| Crystal | System | Functional | Remark | Thermodynamic energy threshold E<sub>thr</sub> at 0 K [eV] |
|---|---|---|---|---|
| the gas-phase dissociative ionization e⁻ + NiCl2(NHMe2) → NiCl(NHMe2)⁺ + Cl + 2 e⁻ | - | r2SCAN-D4//ωB97X-D3(BJ) | not checked against measurements; an electronic state is unsure | 11.00 |
| gas-phase ion-pair formation e⁻ + CuCp(C2Me2) → CuCp⁻ + MeC≡CMe⁺ + e⁻ | C2Me2: 2-butyne | PBE0-D3(BJ)//ωB97X-D3(BJ) | not checked against measurements; a structure keeps a stray imaginary mode | 9.99 |
| neutral loss of SH on electron ionization of gaseous MgCl(SH) (products: MgCl⁺ + SH + 2 e⁻) | - | ωB97M-V//ωB97X-D3(BJ) | not checked against measurements | 11.22 |
| gas-phase dissociative ionization e⁻ + SiF4(NHMe2) → SiF4⁺ + HNMe2 + 2 e⁻ | - | B2GP-PLYP-D3(BJ)//ωB97X-D3(BJ) | not checked against measurements | 15.87 |
| gas-phase ion-pair formation e⁻ + SnHMe → SnMe⁺ + H⁻ + e⁻ | - | PBE0-D3(BJ)//ωB97X-D3(BJ) | not checked against measurements | 8.69 |
| gas-phase dissociative electron attachment e⁻ + SnH2(py) → SnH(py)⁻ + H | py: pyridine | ωB97M-V//ωB97X-D3(BJ) | not checked against measurements; a ground state's spin is unsure; spin-contaminated | 2.07 |
| the gas-phase dissociative ionization e⁻ + Mo(NtBu)(OH) → Mo(OH)⁺ + NtBu + 2 e⁻ | - | ωB97M-V//ωB97X-D3(BJ) | not checked against measurements | 12.13 |
| H⁺ ejection from gaseous SiH<sub>2</sub>=NH under electron impact (products: SiH<sub>2</sub>N + H⁺ + 2 e⁻) | parent molecule: silanimine | ωB97M-V//ωB97X-D3(BJ) | not checked against measurements | 18.08 |
| gas-phase dissociative ionization e⁻ + GaMe2(NMe3) → GaMe(NMe3) + CH3⁺ + 2 e⁻ | - | r2SCAN-D4//ωB97X-D3(BJ) | not checked against measurements | 11.84 |
| electron-induced loss of a singly charged hydrogen cation from gas-phase AlH<sub>2</sub>(AsH<sub>3</sub>) leaving neutral AlH(AsH<sub>3</sub>) and 2 free electrons | - | r2SCAN-D4//ωB97X-D3(BJ) | not checked against measurements | 16.18 |
| the gas-phase ion-pair formation e⁻ + TiPhCl3 → TiPhCl2⁺ (rearranged) + Cl⁻ + e⁻ | - | r2SCAN-D4//ωB97X-D3(BJ) | not checked against measurements | 8.11 |
| electron-attachment-induced cleavage of vapor-phase MoF<sub>4</sub>(NH<sub>2</sub>) into neutral MoF<sub>3</sub>(NH<sub>2</sub>) and the atomic fluorine anion | - | CCSD(T)//ωB97X-D3(BJ) | not checked against measurements; some of this molecule's thresholds have a large triples correction | 1.31 |
| gas-phase dissociative electron attachment e⁻ + Ga(allyl)Me → Ga(allyl) + CH3⁻ | - | B2GP-PLYP-D3(BJ)//ωB97X-D3(BJ) | not checked against measurements | 1.19 |
| gas-phase dissociative ionization e⁻ + GeH2Me2 → GeHMe2⁺ + H + 2 e⁻ | - | r2SCAN-D4//ωB97X-D3(BJ) | not checked against measurements | 10.34 |
| gas-phase ion-pair formation e⁻ + Sn(allyl)Me3 → Sn(allyl)Me2⁺ + CH3⁻ + e⁻ | - | PBE0-D3(BJ)//ωB97X-D3(BJ) | not checked against measurements | 9.00 |
| dissociative attachment process e + YH<sub>2</sub> → H + YH⁻ in the gas phase | - | CCSD(T)//ωB97X-D3(BJ) | not checked against measurements | 2.18 |
| electron-attachment-induced cleavage of vapor-phase PCl<sub>2</sub>(SH) into neutral PCl(SH) and the atomic chlorine anion | - | PBE0-D3(BJ)//ωB97X-D3(BJ) | not checked against measurements | -0.30 |
| gas-phase dissociative electron attachment e⁻ + AlH2Ph → AlH2 + Ph⁻ | - | ωB97M-V//ωB97X-D3(BJ) | not checked against measurements | 2.93 |
| electron-induced loss of a singly charged hydrogen cation from gas-phase GeH(SiH<sub>3</sub>) leaving neutral Ge(SiH<sub>3</sub>) and 2 free electrons | - | B2GP-PLYP-D3(BJ)//ωB97X-D3(BJ) | not checked against measurements | 16.39 |
| neutral loss of N<sub>2</sub> on electron ionization of gaseous Ru(CO)<sub>3</sub>(N<sub>2</sub>) (products: Ru(CO)<sub>3</sub>⁺ + N<sub>2</sub> + 2 e⁻) | - | B2GP-PLYP-D3(BJ)//ωB97X-D3(BJ) | not checked against measurements | 8.76 |
| the gas-phase ion-pair formation e⁻ + IrO2H2 → IrO2H⁺ + H⁻ + e⁻ | - | PBE0-D3(BJ)//ωB97X-D3(BJ) | not checked against measurements | 12.14 |
| the gas-phase dissociative electron attachment e⁻ + ZnH(SMe) → ZnH⁻ + SMe | - | r2SCAN-D4//ωB97X-D3(BJ) | not checked against measurements | 2.52 |
| gas-phase dissociative ionization e⁻ + W(CO)4(CNMe) → W(CO)4⁺ + CNMe + 2 e⁻ | CNMe: methyl isocyanide | B2GP-PLYP-D3(BJ)//ωB97X-D3(BJ) | not checked against measurements | 10.58 |
| gas-phase dissociative electron attachment e⁻ + GeMe3(OiPr) → GeMe3⁻ + OiPr | - | ωB97M-V//ωB97X-D3(BJ) | not checked against measurements | 2.83 |